Simulation summary

freestanding (001)-oriented HfO2 thin film 6 cation layers thick, cut from the ferroelectric orthorhombic Pca2_1 phase, polar axis c, with 2 × (O replaced by 2 F) on each face per 26 Å² cell, faces named by its polarization as cut
functional: r2SCAN on r2SCAN+rVV10 geometries
remark: not checked against measurements; the film left that phase as it relaxed, and what it became depends on the search; rough, as the bare film leaves this phase
reaction energy relative to the bare film per O replaced by 2 F, consuming HF and releasing H2O (negative if favorable): -2.610 eV

freestanding (011)-oriented Hf0.5Zr0.5O2 thin film 8 cation layers thick, cut from the ferroelectric orthorhombic Pca2_1 phase, polar axis c, Hf and Zr in alternate planes, with 1 NH3 taken up on each face per 37 Å² cell
functional: one-shot HSE06 on r2SCAN+rVV10 orbitals and geometries
remark: not checked against measurements; includes the effect of the field from its faces' net charge; it may have no barrier to the lower form; rough, as the bare film leaves this phase; only metastable
total-energy change on adsorption per NH3 added to the pristine slab (negative if stabilizing): -0.257 eV

freestanding (011)-oriented ZrO2 thin film 8 cation layers thick, cut from the ferroelectric orthorhombic Pca2_1 phase, polar axis c, with 1 × (NH2⁻ added on the positive face and H⁺ added on the negative face) per 38 Å² cell
functional: HSE06 on r2SCAN+rVV10 geometries
remark: not checked against measurements; rough, as the bare film leaves this phase
reaction energy relative to the bare film per pair of charges added to the surfaces, with uptake of NH3 (negative if favorable): 0.125 eV